When a neutral missing Pt atom (VPt) in tetragonal Cu9AuPt2 in P4/mmm (48-atom supercell) is calculated with DFT (r2SCAN), the DOS near E_F (about ±0.4 eV) is 0.310 states/eV per atom.

We ran r2SCAN+rVV10 on a Sb-for-Ge substitution (SbGe) (site 1 of 4) in trigonal PtNi6Ge4 in P3m1 (substitution level 1/12) and found that its DOS near E_F (about ±0.4 eV) is 0.460 states/eV per atom.

We ran BEEF-vdW on orthorhombic GaInZn4La2 in Pmm2 and found that its DOS near E_F (about ±0.4 eV) is 0.494 states/eV per atom.

We ran DFT-PBEsol on monoclinic In3Pt2Rh2Sc in Cm (remark: doubtful: the cells may differ in a second way, such as a distortion that only some of them made, so their differences needn't come from the stated change) and found that its DOS near E_F (about ±0.4 eV) is 0.384 states/eV per atom.

We ran DFT-PBEsol on tetragonal Al2PAs in P4/mmm and found that its DOS near E_F (about ±0.4 eV) is 0.332 states/eV per atom, its Hill shear modulus is 46.81 GPa, its E_VRH is 121.2 GPa, its c11 is 158.1 GPa, its c12 is 86.25 GPa and its c13 is 51.38 GPa.

We ran AM05 on cubic RhMgSb in F-43m and found that its DOS near E_F (about ±0.4 eV) is 0.591 states/eV per atom.

We ran DFT (r2SCAN) on Ag substituting for Ta in TaMoN in P4/nmm (1 in 8) and found that its DOS near E_F (about ±0.4 eV) is 0.299 states/eV per atom.

We ran DFT (r2SCAN) on a neutral Nb-on-Ta antisite defect (NbTa) (next to 6 P) in orthorhombic Nb3Ta3As2P4 in Imm2 (48-atom supercell) and found that its DOS near E_F (about ±0.4 eV) is 0.191 states/eV per atom.